Simulation summary

According to DFT (r2SCAN), In2GeS4 [Pnma, No. 62] has a C11 of 53.3 GPa, a C12 of 26.3 GPa, a C13 of 31.0 GPa, a C22 of 103 GPa, a C23 of 32.6 GPa and a C33 of 80.9 GPa.
According to r2SCAN+rVV10 shifted to the HSE06 gap, Zn2AuGaTe4 [I-42m, No. 121] has a long-wavelength limit of the optical refractive index n_∞ of 3.08, a high-frequency dielectric constant ε_∞ of 9.48, a n at 589 nm of 3.64, a static electronic birefringence of 0.036, a Δn at 589 nm of 0.088 and a direct absorption edge (α = 1 μm⁻¹) of 1.37 eV.
According to r2SCAN+rVV10, BiNiSe [P3m1, No. 156] has an E_f of -0.24 eV/atom.
At the r2SCAN+U+rVV10 shifted to the HSE06 gap level, K3AgCo2Cl8 [P-3m1, No. 164] shows a long-wavelength limit of the optical refractive index n_∞ of 1.69, a high-frequency dielectric constant ε_∞ of 2.84, a n at 589 nm of 1.72, a static electronic birefringence of 0.036, a Δn at 589 nm of 0.037 and an Abbe number V_d of 32.
At the DFT (r2SCAN) level, In3Ga [Imm2, No. 44] shows a 4p orbital population per Ga atom (occupied states) of 1.8 and a centre of gravity of the occupied Ga 4p states with respect to the Fermi energy of -3.60 eV.
According to DFT (r2SCAN), RbCoC4O4 [C2/c, No. 15] has a 4p orbital population per Rb atom (occupied states) of 6.0, a band center ε_4p − E_VBM of occupied Rb states of -10.29 eV, a 3d orbital population per Co atom (occupied states) of 7.8, a band center ε_3d − E_VBM of occupied Co states of -1.65 eV, a 2p orbital population per C atom (occupied states) of 2.3 and a band center ε_2p − E_VBM of occupied C states of -5.29 eV.
At the r2SCAN+rVV10 shifted to the HSE06 gap level, C28H28Cl2Sn2 [P-1, No. 2] shows a refractive index at 36° from [001] at a wavelength of 589 nm of 1.76, an index of refraction at 33° to the b-axis for a wavelength of 589 nm of 1.81 and a 589 nm refractive index along an indicatrix axis inclined at 48° to a of 1.92.
According to DFT (r2SCAN), LaScW2C3 [Cm] has a La 5d projected DOS at the Fermi level (states/eV per La atom) of 0.23, a La 4f projected DOS at the Fermi level (states/eV per La atom) of 0.041, a Sc 3d projected DOS at the Fermi level (states/eV per Sc atom) of 0.22, a W 5d projected DOS at the Fermi level (states/eV per W atom) of 0.30 and a C 2p projected DOS at the Fermi level (states/eV per C atom) of 0.068.
At the DFT (r2SCAN) level, HfPtZn [Cmcm] shows an E_f of -0.91 eV/atom.
According to DFT (r2SCAN), Sr3In4Ge4 [Immm, No. 71] has a hyperbolic bandwidth of 0.00 eV and an absorptive part ε_2 of the interband dielectric function averaged from 800 to 2500 nm of 39.
According to DFT (r2SCAN), Ti8CrGa2 [Immm] has an abs(C_Q) for Ga of 9.76 MHz and a maximum gallium nuclear quadrupole resonance (NQR) frequency of 5.25 MHz.
At the DFT (r2SCAN) level, Na2Ti2As2O [I4/mmm, No. 139] shows an energy above the convex hull of 0.0 meV per atom, a crystal binding energy relative to isolated atoms of 4.31 eV/atom and a density ρ of 4.06 g/cm3.
At the DFT (r2SCAN) level, NiRu5 [Amm2, No. 38] shows an E_f of 0.06 eV/atom.
At the hybrid DFT (HSE06) level, SrPb2S3 [Immm, No. 71] shows a theoretical energy gap of 1.97 eV.
According to DFT (r2SCAN), Ba2CuSi2O7 [P-421m, No. 113] has a largest sphere-integrated spin magnetisation of 0.68 μ_B, an average spin splitting within 1 eV below the valence band maximum of 0.002 eV, a mean spin splitting ⟨ΔE_s⟩ of the empty bands (lowest 1 eV) of 0.00 eV and an altermagnetic stabilisation energy, min E_other − min E_AM of 0.1 meV per magnetic atom.
At the DFT (r2SCAN) level, CoRuAl2 [P4/mmm, No. 123] shows an unscreened Drude plasma frequency ħω_p of 4.82 eV, a lowest bulk plasmon energy of 21.11 eV, a −ε_1/ε_2 at 633 nm of 0.17, a solar energy absorption of an opaque layer of 43 %, a visible light transmittance of a 10 nm film of 36 % and an absorptive part ε_2 of the interband dielectric function averaged from 800 to 2500 nm of 26.